formula; symmetry; method; absorption cross section per unit volume of a small sphere in water from 400 to 700 nm [μm²/μm³]; absorption cross section per unit volume of a small sphere in water from 700 to 1350 nm [μm²/μm³]
ScPtCuAu; I-4m2; r2SCAN meta-GGA; 12; 5.1
Sc₂TlP; R3̄m; r2SCAN meta-GGA; 15; 6.1
TiNbIn; C2/m; r2SCAN meta-GGA; 11; 5.0
Ag3Al; I4/mmm; r2SCAN meta-GGA; 22; 1.8